Simulation summary

We ran PBEsol on Cs2KScI6 [No. 225] and found that its cell volume per atom is 46 Å^3/atom.
When Cs2HgS2 [No. 55] (+2.4% biaxial strain in the (010) plane) is calculated with PBEsol, the strain energy Es is 3.007 meV atom⁻¹ and the avg. in-plane stress (+ = tension) is 0.564 GPa.
When ScGe2SbTe5 [No. 156] is calculated with rev-vdW-DF2, the cell volume per atom is 29 Å^3/atom.
We ran PBE on B2 ScRu (-0.75% biaxial strain in the (001) plane) and found that its lowest optical phonon frequency at Γ (imaginary shown as negative) is 213.1 cm⁻¹.
When La2CoAlO6 [No. 123] (at 4 GPa) is calculated with PET-OMat-S (machine-learned potential), the cell volume per atom is 11 Å^3/atom.
When Au3Cu3Sn2 [No. 25] is calculated with PBEsol, the heat of formation is 0.0 eV/atom.
We ran r2SCAN on TlSe-type In0.5Ga0.5Se (-1.5% biaxial strain in the (100) plane) and found that its cell volume per atom is 26 Å^3/atom.
When SrCaRu2O6 [I-42m] (at 12 GPa) is calculated with PET-OMat-S (machine-learned potential), the cell volume per atom is 11 Å^3/atom.